optB88-vdW run on orthorhombic LaTe2S (Cmcm, no. 63), 2D sheet, 1L nanosheet (remark: doubtful) finished: cleavage energy E_cl = 0.50 J m⁻²